First-principles data

- Au2Sc2Y (space group P4/mbm): r²SCAN hyperbolic spectral bandwidth Δ(ħω) 0.00 eV, average interband dielectric loss factor ε″ over the 800–2500 nm band 44
- AuPd3Sb6Te2 (space group R-3): r²SCAN hyperbolic spectral bandwidth Δ(ħω) 0.00 eV, average interband dielectric loss factor ε″ over the 800–2500 nm band 39
- delta′-NbN (space group P63/mmc): r²SCAN hyperbolic spectral bandwidth Δ(ħω) 0.16 eV, average interband dielectric loss factor ε″ over the 800–2500 nm band 6.9
- La5IrAg2 (space group Pbam): r²SCAN hyperbolic spectral bandwidth Δ(ħω) 0.00 eV, average interband dielectric loss factor ε″ over the 800–2500 nm band 44
- Mg6PtIn2 (space group P-62m): r²SCAN hyperbolic spectral bandwidth Δ(ħω) 0.00 eV, average interband dielectric loss factor ε″ over the 800–2500 nm band 55
- Sn4ZnIr3La2 (space group P-4m2): r²SCAN hyperbolic spectral bandwidth Δ(ħω) 0.00 eV, average interband dielectric loss factor ε″ over the 800–2500 nm band 32
- ZnHf2 (space group I4/mcm): r²SCAN hyperbolic spectral bandwidth Δ(ħω) 0.00 eV, average interband dielectric loss factor ε″ over the 800–2500 nm band 46
- InPdBa (space group C2/m): r²SCAN hyperbolic spectral bandwidth Δ(ħω) 0.00 eV, average interband dielectric loss factor ε″ over the 800–2500 nm band 30
- InAg4Sc2 (space group R-3m): r²SCAN hyperbolic spectral bandwidth Δ(ħω) 0.00 eV, average interband dielectric loss factor ε″ over the 800–2500 nm band 27
- Cu4CaSi2 (space group Cmmm): r²SCAN hyperbolic spectral bandwidth Δ(ħω) 0.00 eV, average interband dielectric loss factor ε″ over the 800–2500 nm band 18
- IrRh4Y5 (space group P4/mmm): r²SCAN hyperbolic spectral bandwidth Δ(ħω) 0.00 eV, average interband dielectric loss factor ε″ over the 800–2500 nm band 38
- RuLaGeF (space group P4/nmm): r²SCAN hyperbolic spectral bandwidth Δ(ħω) 0.11 eV, average interband dielectric loss factor ε″ over the 800–2500 nm band 14
- Y3Ru3Zn8 (space group Immm): r²SCAN hyperbolic spectral bandwidth Δ(ħω) 0.00 eV, average interband dielectric loss factor ε″ over the 800–2500 nm band 57
- Sc3Pd2Ag (space group P4/mmm): r²SCAN hyperbolic spectral bandwidth Δ(ħω) 0.00 eV, average interband dielectric loss factor ε″ over the 800–2500 nm band 16
- La2Zn (space group Pnma): r²SCAN hyperbolic spectral bandwidth Δ(ħω) 0.00 eV, average interband dielectric loss factor ε″ over the 800–2500 nm band 57
- RuMg3Sc2 (space group P4/mmm): r²SCAN hyperbolic spectral bandwidth Δ(ħω) 0.00 eV, average interband dielectric loss factor ε″ over the 800–2500 nm band 40